DFT results

beta-NaFeO2-type zinc germanium nitride, temperature: 300 by r2SCAN+rVV10 -> r2SCAN-BTE phonon thermal conductivity at 300 K, maximised over all directions 71.97 W/mK, isotopically pure average lattice thermal conductivity at 300 K (r2SCAN, BTE) 74.37 W/mK, four-phonon (4ph) share of scattering among the phonons responsible for heat transport at 300 K from the Peierls–Boltzmann equation in r2SCAN 4.0 %, phonon mean free path at which the normalized cumulative κL reaches 0.5 (BTE with r2SCAN, T = 300 K) 474.6 nm, κL along a at 300 K (BTE, r2SCAN) 66.51 W/mK, component of the lattice thermal conductivity tensor along b at 300 K (DFT-r2SCAN, BTE) 67.02 W/mK